Simulation summary

* AlB₇N₈ (space group No. 35), -0.5% uniaxial strain along [100]: HSE06@PBE calculated smallest direct gap 5.449 eV
* AlGa₅P₂As₄ (space group No. 146): DFT-PBEsol E_f -0.35 eV per atom
* B2NP (space group P3m1): DFT-PBEsol cell length a 2.875 Å, unit-cell parameter c 4.853 Å, ρ_calc 3.183 g/cm^3, mean nearest-neighbor separation 1.689 Å
* zinc-blende ZrC: r2SCAN+rVV10 arithmetic mean of the Voigt and Reuss shear moduli 39.92 GPa, E_VRH 110.2 GPa, ΔE relative to the B1 phase 643.5 meV/atom; vs experimental value: ZrC (Fm-3m): shear modulus 172 GPa (single crystal, 298 K), Young's modulus 400 GPa (298 K)
* CoCuBaAs₂ (space group No. 22): SevenNet-l3i5 (machine-learned potential) bulk modulus K 58 GPa
* Cu₂Ni (space group No. 225): SevenNet-l3i5 (machine-learned potential) lowest zone-center optical phonon frequency (negative if imaginary) 169.7 cm^-1
* Cu₂NiCo (space group No. 44), +3% uniaxial strain along [001], other dimensions held: DFT-PBEsol N(E) within ~0.2 eV of EF 1.104 states/eV per atom, average band velocity magnitude at EF 2.445 10⁵ m/s, degree of spin polarisation around EF -66.81 %, maximum local spin moment 1.609 Bohr magnetons, tension-positive uniaxial stress 8.789 GPa
* WMoTe4 (space group Pm): rVV10 atomic volume 27.1 Å³/atom
* GeSi2 (space group C2/m), -4.5% biaxial strain in the (001) plane: DFT-PBEsol atomic volume 19.6 Å³/atom
* Al₉Pt₂ (space group No. 14), +2.25% biaxial strain in the (001) plane: DFT-PBEsol cell length a 6.526 Å, unit-cell edge length b 6.507 Å, unit-cell parameter c 8.700 Å, ρ_calc 5.719 g/cm^3, mean nearest-neighbor separation 2.576 Å, smallest first-neighbour distance of aluminum 2.531 Å
* Hf2SnSiO8 (space group Cmm2), +0.75% biaxial strain in the (010) plane: DFT-PBE atomic volume 11.6 Å³/atom
* CuAu-ordered AlGaN2 (space group P-4m2): SevenNet-l3i5 (machine-learned potential) (remark: without LO-TO splitting) ω_max(Γ) 703 cm^-1
* SnPb₄S₄Se (space group No. 160), -0.8% biaxial strain in the (11-20) plane: SevenNet-l3i5 (machine-learned potential) atomic volume 27.0 Å³/atom
* PbMg2SeTe2 (space group Imm2), +1% uniaxial strain along [010]: DFT-PBEsol (remark: doubtful) electron band mass 0.31 m_0
* MnFe2Pt4Ni5 (space group Pmmm), +2% uniaxial strain along [100]: DFT-PBEsol atomic volume 12.5 Å³/atom
* AgBS2 (space group R3m): DFT-PBE (remark: doubtful) electron band mass 0.18 m_0